[r²SCAN on HSE06 geometries] ZB GaAs, Co_i center, charge +1, spin 1, about Td symmetry, nucleus: As with 4 Ga at 2.41 to 2.46 Å, 4.98 Å from the atom with the most spin, mean of 4 alike: C_Q(⁷⁵As) = 30.7 MHz, net unpaired spin inside the atomic Voronoi polyhedron = -0.001 electrons